Al impurity at the bcc-Mo Σ11(332)[11̄0] STGB (replacing molybdenum 0.7 Å from the grain-boundary plane, one solute atom for every 0.93 nm²) was studied in r²SCAN (remark: this method missed its lab check), where its E_seg vs. substitutional solute in bulk Mo (E_seg < 0: segregation favored) equals -0.19 eV.